{"compound": "Al7P4Sb3", "space_group": "R3", "system": "neutral Sb vacancy, 42-atom cell, from the pure elements", "method": "rVV10", "remark": "doubtful: it includes the strain energy of another functional's geometry", "formation energy E_f [eV]": 2.97}
{"compound": "tetragonal Ba₂UMnS₄O₂", "space_group": "I4/mmm", "method": "PBEsol", "remark": "doubtful: the gap is so narrow that the bands may be inverted", "m_h* (harmonic average over directions) [m_e]": 1.754}